Task: estimate the optB88-vdW//rev-vdW-DF2 result for the reaction Mo(PhEt)2* + O* → Mo(PhEt)* + cyclo[C(CH2CH3)CHCH(O)CHCHCH]* on Mo(111) (PhEt: ethylbenzene) (remark: the same calculation in rev-vdW-DF2 missed its lab check; an adsorbate's ring lies on the surface, and has nearly left its metal; the barrier may be far too high, as the path may not begin at the reactant's lowest pose; only an estimate, as no saddle converged).
Answer: barrier height from the separately adsorbed reactants 0.56 eV

Q: What does rev-vdW-DF2 give for the reaction acac* + NH3* → Hacac* + NH2* on Ir(100) (Hacac: acetylacetone (enol), acac: acetylacetonate) (remark: this method missed its lab check)?
A: The barrier height from the separately adsorbed reactants is 0.98 eV.

Task: estimate the RPBE//rev-vdW-DF2 result for the reaction Ru(Me-amd)2(CO)2* + O* → Ru(Me-amd)2(CO)* + CO2* on Ru(10-15) precovered with 5.9 O per nm² (1.69 nm² cell, Me-amd: N,N'-dimethylacetamidinate) (remark: the layer rearranges into a higher form than its reference, and a lower one may exist; the search may have missed a lower arrangement of the layer; the barrier may be too low, as DFT didn't follow the whole path; DFT didn't follow the whole path).
Answer: barrier height from the separately adsorbed reactants 1.68 eV

Task: estimate the optB88-vdW//rev-vdW-DF2 result for RhF$_6$* + Zn* → RhF$_5$* + ZnF* on Rh(111) predosed to 15.9 Zn per nm² (A = 1.01 nm²) (remark: the same calculation in rev-vdW-DF2 missed its lab check on clean surfaces' barriers; it may split as it lands; the barrier may be too low, as DFT didn't follow the whole path; a lower minimum lies just before the saddle; DFT didn't follow the whole path; the top lies below the separated reactants or products).
Answer: barrier height from the separately adsorbed reactants -0.24 eV

Task: estimate the rev-vdW-DF2 result for the reaction Zr(CH3CH(CH2)CH3)Cp2Cl* + H* → ZrCp2Cl* + CH3CH(CH3)CH3* on Al-terminated D023-ZrAl3(110) (remark: this method missed its lab check; the saddle is only one stage's, and another may be higher; DFT didn't follow the whole path).
Answer: barrier height from the separately adsorbed reactants 1.31 eV